First-principles data

Boltzmann transport at a constant relaxation time (r2SCAN's bands fitted to HSE06's, with spin-orbit coupling) predicts that HgCd₄S₅ [No. 82] (temperature: 600, bands: hse06, doping: 21) has a peak power factor with holes at 600 K for 10 fs of 42.6 μW/(cm K²), a peak power factor with holes at 600 K for 10 fs along the best axis of 43.0 μW/(cm K²) and a ratio of the best axis's peak power factor with holes at 600 K to the worst axis's at that doping of 1.0.